Calculated properties

## SiH$_2$ adsorbed on the Ru/Si-terminated (110) facet of RuSi with CsCl-type structure at an Si precoverage of 8.2 per nm², 0.97 nm² of surface per periodic cell
rev-vdW-DF2 results
remark: this method missed its lab check on clean surfaces
formation energy relative to SiH$_4$(g) and H$_2$(g): -1.09 eV
ΔE$_{ads}$ relative to the clean surface (positive = weaker adsorption): -0.28 eV

## F-for-O substitution in amorphous In-Zn oxide with 1 In to every 3 Zn, fourfold oxygen site, bonds before substitution 1.93, 2.02 and 2.03 Å to Zn and 2.11 Å to In, ε$_F$ at the CBM, ½F$_2$ and ½O$_2$ as references
HISS results
remark: a learned potential made the glass; not checked against measurements; one site in one model
formation energy of the defect in the +1 charge state: -0.23 eV

## a Ga vacancy near the interface of pseudomorphic Al0.5Ga0.5N on GaN(0001), 3.6 Å into the GaN from interface 1, the Ga face, (0001), of GaN against Al0.5Ga0.5N, at a site bonded to 4 N, Fermi level at the VBM of GaN, against α-Ga
HSE06 results
remark: one site in one model; the defect moves or rebonds away from this site; includes a wider rearrangement of the stack; a hybrid's energy for a metal is a doubtful reference; not checked against measurements
formation energy, charge state +4: 5.10 eV

## near-interface Zn_Al in an a-Al$_2$O$_3$/a-InGaZn$_4$O$_7$ stack, 1.9 Å into the amorphous Al2O3 from interface 2, at a site bonded to 5 O, Fermi level at the VBM of amorphous InGaZn4O7, against hcp Zn and fcc Al
HSE06 results
remark: one site in one model; not converged with the cell's size; a hybrid's energy for a metal is a doubtful reference; not checked against measurements
formation energy, charge state 0: 6.31 eV
formation energy, charge state -1: 6.89 eV

## iPr-amd adsorbed on Al-terminated NiAl(100), iPr-amd: N,N'-diisopropylacetamidinate
rev-vdW-DF2 results
remark: this method missed its lab check
formation energy (gas-phase references: CH$_4$, NH$_3$, H$_2$): 3.96 eV

## interstitial-type O defect near the boundary of non-crystalline ZrO$_2$ on non-crystalline Al$_2$O$_3$, 0.9 Å into amorphous Al$_2$O$_3$ from interface 1, bonded to 2 Al + 1 Zr at charge +2 and to 3 Al at charge -2, E$_F$ at the VBM of amorphous ZrO$_2$, relative to O$_2$ molecules
HISS results
remark: one site in one model; the defect moves or rebonds away from this site; not converged with the cell's size; not checked against measurements
formation energy, charge state +1: -1.40 eV

## adsorbed CH$_2$CH$_2$I on Ir(111) bearing 1.9 preadsorbed 1,1,1,5,5,5-hexafluoroacetylacetonate (hfac) groups per nm², 1.61 nm² cell, hfac: hexafluoroacetylacetonate
r2SCAN+rVV10//rev-vdW-DF2 results
remark: the same calculation in rev-vdW-DF2 missed its lab check on clean surfaces
formation energy (gas-phase references: CH$_4$, HI, H$_2$): 0.36 eV

## hydrogen-occupied oxygen vacancy (one H) in a-In-Ga-Sn-O, metal atomic ratio In:Ga:Sn = 1:1:1, site-averaged, E$_F$ at the CBM, relative to ½O$_2$ and ½H$_2$
HSE06 (relaxed in HSE06) results
remark: a learned potential made the glass; not checked against measurements; some of its traps are shallow in r2SCAN, and may ionise in a larger cell; at some sites another trap is over 1 eV lower
formation energy of the defect in the -1 charge state: 4.70 eV

## O vacancy near the interface of orthorhombic HfO$_2$(100) on amorphous Al$_2$O$_3$, 5.8 Å into the orthorhombic HfO2 from interface 2, at a site bonded to 3 Hf, Fermi level at the VBM of orthorhombic HfO2, against O2 molecules
HSE06 results
remark: one site in one model; not checked against measurements
formation energy, charge state +2: -1.23 eV
formation energy, charge state +1: 2.45 eV
formation energy, charge state 0: 6.59 eV
formation energy, charge state -1: 12.03 eV
formation energy, charge state -2: 17.38 eV

## Al(CH3)2Cp adsorbed on Al-terminated Ni2Al3(10-11)
rev-vdW-DF2 results
remark: this method missed its lab check; an adsorbate's ring lies on the surface, and has nearly left its metal
formation energy (against Al(CH3)2Cp(g)): -1.86 eV
formation energy E$_f$ with respect to solid aluminum and gaseous CH$_4$ and H$_2$: 5.18 eV

## Hf(NH$_3$)Cl on the Hf/N-terminated (100) surface of HfN
rev-vdW-DF2 results
remark: this method missed its lab check
ΔE$_f$ [Hf(s), HCl(g), NH$_3$(g), H$_2$(g) reference]: -1.93 eV

## O adsorbed as a single atom on Ru(0001) carrying 3.1 CH3C(NCH3)2 fragments/nm², 1.59 nm² cell, Me-amd: N,N'-dimethylacetamidinate
optB88-vdW//rev-vdW-DF2 results
remark: the same calculation in rev-vdW-DF2 missed its lab check on clean surfaces
formation energy relative to H$_2$O(g) and H$_2$(g): -0.66 eV

## a Si vacancy near the interface of SiO2 on Si0.75Ge0.25(001) strained to Si, 3.5 Å into the Si0.75Ge0.25 from interface 1, at a site bonded to 1 Ge + 3 Si, Fermi level at the VBM of Si0.75Ge0.25, against Si
HISS results
remark: one site in one model; a nearby site is lower; a lower state of another sort isn't counted; includes a wider rearrangement of the stack; not converged with the cell's size; not checked against measurements
formation energy, charge state -1: 5.04 eV

## Ru(CO)3 adsorbed on Al/Ru-terminated RuAl(110)
RPBE//rev-vdW-DF2 results
remark: the same calculation in rev-vdW-DF2 missed its lab check
ΔE$_f$ [Ru(s), CH$_4$(g), H$_2$O(g), H$_2$(g) reference]: 4.80 eV

## CH$_3$CH(CH$_3$)NC(CH)NCH(CH$_3$)CH$_3$ on the Co/Si-terminated (110) surface of CoSi$_2$
r2SCAN+rVV10//rev-vdW-DF2 results
remark: the same calculation in rev-vdW-DF2 missed its lab check
formation energy (gas-phase references: CH$_4$, NH$_3$, H$_2$): 6.51 eV

## O at an interstitial site in amorphous In-Ga-Zn oxide (In:Ga:Zn = 2:1:3 at. ratio), at a site where it rests at charge 0 as a peroxide ion, with O bonded to Ga at 1.91 Å, In at 2.38 Å, and O bonded to Zn at 2.01 Å, Zn at 2.02 Å, Zn at 2.15 Å, Fermi level at the conduction band minimum, against ½O2
r2SCAN results
remark: a learned potential made the glass; not checked against measurements, and a related check on crystals missed; one site in one model; includes a lasting rearrangement of the glass
formation energy of the defect in the -2 charge state: -0.57 eV